Sc6InGaN8 (C2)
functional: HSE06 hybrid DFT
remark: doubtful: it includes the strain energy of another functional's geometry
energy relative to the composition-weighted average of Sc3InN4 and Sc3GaN4 in their C2/c forms: 7.456 meV per atom